First-principles data

We ran BEEF-vdW on rev-vdW-DF2 geometries on an ordered monolayer of the phosphonic acid C6H7O3P (R-PO(OH)2 → RPO3H* + ½ H2, R = phenyl) on bare Cu(110) (remark: not checked against measurements; a thicker slab binds a little more weakly; a small difference, which magnifies errors) and found that its energy change per molecule added on taking the packing density from 3.19 to 3.72 per nm² (negative if energy is released) is -2.2 eV. When bare Ir(100) following iodine adsorption, 3.4 × 10¹⁴ cm⁻² I added (1.18 nm² cell) is calculated with RPBE//r²SCAN+rVV10 (remark: r2SCAN+rVV10 missed its lab check on level shifts), the work function Φ is 3.83 eV and the Φ(modified) − Φ(unmodified) is -1.57 eV. When the reaction SiCl4* → SiCl3* + Cl* on Si-terminated TaSi2(10-12) precovered with 15.7 F per nm² (1.53 nm² cell) is calculated with optB88-vdW//rev-vdW-DF2 (remark: the same calculation in rev-vdW-DF2 missed its lab check on clean surfaces' barriers; the surface itself rearranges; the layer rearranges into a lower form than its reference; the layer has a lower arrangement that the search missed; the barrier may be far too high, as the path may not begin at the reactant's lowest pose; counts from the reactant's rearranged layer; the top may be too high, as its layer is in a higher form than the reactant's; the search may have missed a lower arrangement of the layer; may include a further rebuilding of the surface), the activation barrier relative to the adsorbed reactant is 2.02 eV. We ran r²SCAN+rVV10 on the band of the twist of SiH2 bonded to N and O (one mode per cell) at the reacting site after the step O-SiMe3* + SiH2(NEt2)2 → O-SiH2(NEt2)* + SiMe3(NEt2) (earlier: SiMe3(NMe2) binds at O-H and loses NMe2 as HNMe2) on hydroxylated (101) face of α-cristobalite SiO<sub>2</sub> with 4.9 OH nm⁻² present as single silanols (1.6 nm² cell) (remark: such values missed their lab check in r2SCAN+rVV10; the product may have lower forms) and found that its harmonic frequency is 771 cm^-1 and its vibrational wavenumber in the harmonic approximation with hydrogen exchanged for deuterium is 563 cm^-1. When an ordered monolayer of the carboxylic acid C11H5F17O2 (R-COOH → RCOO* + H*, R = 1H,1H,2H,2H-perfluorodecyl, H* on a surface anion) on bare tetragonal SrTiO3(001), TiO2-ended is calculated with optB88-vdW on rev-vdW-DF2 geometries (remark: this kind of calculation missed its lab check), the packing density with the lowest energy per molecule among 1.65, 2.2 and 3.3 is 1.65 molecules/nm². We ran r2SCAN meta-GGA on H_i in a-In-Zn-O (In:Zn = 1:5) (remark: a learned potential made the glass; not checked against measurements; the RPA puts such levels lower in energy; some of its traps are shallow in r2SCAN, and may ionise in a larger cell) and found that its standard deviation of the ε(+1/-1) transition level across defect sites is 0.18 eV and its spread (1σ) of the +1/-1 defect transition level over sites, once any downhill hop has occurred in each charge state is 0.22 eV. We ran HSE06 on r²SCAN geometries on an O atom (bonded to 2 In and 2 Zn; 3.81 Å from the defect) (the lower in coupling of 2 such) at interstitial H (charge -1; as a hydroxyl; nearest metals In at 2.6 Å, In at 2.7 Å, In at 3.2 Å, In at 3.2 Å and In at 3.4 Å) in indium zinc oxide (amorphous, 1 In per 1 Zn) (remark: such values missed their lab check; a learned potential made the glass; it may ionize in a larger cell; metals trap two of the electrons, and in HSE06 such forms are almost never as stable as charge +1) and found that its NQCC C_Q for ¹⁷O is -3.47 MHz. We ran HSE06 hybrid DFT on interstitial H in a non-crystalline In-Si-Zn mixed oxide (In:Si:Zn = 3:1:2 by moles of metal) (remark: a learned potential made the glass; not checked against measurements; leaves out levels buried in the valence band; some of its traps are shallow in r2SCAN, and may ionise in a larger cell) and found that its site-to-site standard deviation of the filled KS defect state, q = -1, hydroxyl plus two trapped electrons is 0.45 eV. When the Al<sub>Ti</sub>-Y<sub>Ti</sub> associate in anatase TiO<sub>2</sub> (charge -2, atom: Y with 6 O at 2.10 to 2.25 Å, part of the defect) is calculated with HSE06 ΔSCF on r²SCAN geometries (remark: such values missed their lab check, which had only other elements), the Y 3d binding energy minus that of yttrium substituting for titanium in charge state -1 is -0.04 eV. We ran DFT (PBEsol) on Zn-vacancy-assisted migration of Zn-site Cu in zinc blende ZnS (path: the lowest for long-range travel, charge -3) (remark: the pair may not be bound; not checked against measurements) and found that its lowest principal component of the activation elastic dipole tensor, transition state minus the orientation average of the ground state (positive if the crystal expands) is -3.6 eV, its intermediate principal value of the saddle-point elastic dipole tensor relative to the orientation-averaged ground state (positive = expansive) is -0.6 eV and its ΔP<sub>max</sub>, largest principal elastic dipole of the transition state after subtracting the orientation-averaged ground-state dipole (positive for dilatation of the crystal) is 2.8 eV. When an In atom (bonded to 6 O at 2.15 to 2.26 Å) in indium gallium oxide (amorphous, 1 In per 1 Ga) (defect-free, quenched sample 6) is calculated with LAK on r²SCAN geometries (remark: such values missed their lab check, which had only other elements; a learned potential made the glass), the ¹¹⁵In quadrupolar coupling constant C_Q is 208 MHz. We ran r²SCAN+rVV10 on rescaled r²SCAN geometries on the bound Br–vacancy pair, with the vacancy on the W site, in WN (Pm-3m) (Br next to 3 W and 7 N, host N displaced off the lattice sites, including the vacancy's formation, Br taken from Br2 gas, removed W referred to the pure element) (remark: not checked against measurements) and found that its heat of solution without zero-point correction is 4.64 eV and its solution energy including r2SCAN zero-point energy is 4.67 eV. When the reaction B-O + H2S → B-SH + H-O of one molecule with one B-O bond in Si<sub>28</sub>B<sub>6</sub>P<sub>4</sub>O<sub>75</sub> glass (a borophosphosilicate with Si, B and P in the atomic proportions 14:3:2) (at one 1.36 Å bond picked for a low product, with the attacked B bonded to 3 O, and the leaving O to 1 B and 1 Si at an angle of 149° to the bond) is calculated with r²SCAN on r²SCAN+rVV10 geometries (remark: the same calculation in r2SCAN+rVV10 missed its lab check on reaction energies; the glass is a bond-switching model; other bonds change too), the Δ<sub>r</sub>E relative to the infinitely separated molecule and glass, negative if exoergic is 0.22 eV. We ran r2SCAN meta-GGA on the Ga<sub>Si</sub> defect in IrSi (Pnma) (remark: not checked against measurements) and found that its heat of solution of gallium (references: bulk Ga and bulk Si) is 0.80 eV. When layered hexagonal ZnO with La donors on 8.33% of the cation sublattice and compensating metal-site vacancies on 4.17% of it, flat layers imposed (stress-free, one quasi-random Zn42La4O48 cell) is calculated with r2SCAN meta-GGA (remark: not checked against measurements), the cell length a is 3.451 Å and the lattice constant c is 4.617 Å. When the removal of one surface atom as Nb(g) on bare Nb(110) following sulfur adsorption, 6.5 × 10¹⁴ cm⁻² S added (0.92 nm² cell) is calculated with r²SCAN+rVV10 (remark: not checked against measurements; an upper bound), the ΔE<sub>rem</sub> (minimum over sites found, any ligands supplied by the surface) is 7.41 eV.